{"compound": "Ag₂BaSe₄Sn", "space_group": "P2", "method": "MACE-MPA-0 (machine-learned potential)", "remark": "doubtful: the cells may differ in a second way, such as a distortion that only some of them made, so their differences needn't come from the stated change", "energy relative to the I-42m order [meV/atom]": 77.88}
{"compound": "Ga₂GeMgN₄", "space_group": "Pmm2", "method": "MACE-MPA-0+D3(BJ) (machine-learned potential)", "energy relative to the I-42m order [meV/atom]": 64.13}
{"compound": "AlCu₂GaS₄", "space_group": "Ama2", "method": "HSE06 hybrid DFT", "energy relative to the I-42m order [meV/atom]": 45.84}
{"compound": "AgHg₂InSe₄", "space_group": "P1", "method": "GAM", "energy relative to the I-42m order [meV/atom]": 4.794}
{"compound": "Al₄AsSb₃", "space_group": "Amm2", "method": "PET-OMat-S+D3(BJ) (machine-learned potential)", "energy relative to the I-42m order [meV/atom]": 12.31}
{"compound": "Cd4AsSe2I", "space_group": "C2", "method": "HSE06 hybrid DFT", "energy relative to the I-42m order [meV/atom]": -4.028}
{"compound": "Hg₂LiTe₄Tl", "space_group": "Ama2", "method": "r2SCAN meta-GGA", "remark": "doubtful: it includes the strain energy of another functional's geometry", "energy relative to the I-42m order [meV/atom]": 2.060}
{"compound": "Hg₃MgSe₄", "space_group": "Pc", "method": "DFT-LDA", "remark": "doubtful: it includes the strain energy of another functional's geometry", "energy relative to the I-42m order [meV/atom]": -1.860}